Calculated properties

cadmium gallate spinel; r²SCAN; D_calc 6.57 g cm⁻³; energy above the lowest-energy combination of other phases -12 meV/atom; energy of cohesion 4.45 eV/atom; vs expt.: density = 6.62 g/cm³ (spinel, X-ray density)
RbNiGeO4 in P21/m, #11; r²SCAN; magnetic moment per atom 0.1 Bohr magnetons per atom
Ti2FeH2 (titanium iron hydride) in I4/mmm, #139; GGA-PBE; computed Eg 0.0 eV
Hg3S2 (mercury sulfide) in C2/m, #12; r2SCAN+rVV10; cell volume per atom 25 Å³ per atom